Computed values

| Crystal | Symmetry | System | Functional | Result |
|---|---|---|---|---|
| Hf2Se | No. 194 | - | r2SCAN+rVV10 | net magnetic moment μ 0.00 μB per atom |
| PbTe3 | No. 123 | compare: mixture | LDA against the same mixture relaxed again | energy above the competing phase assemblage in the local-density approximation 35 meV atom⁻¹ |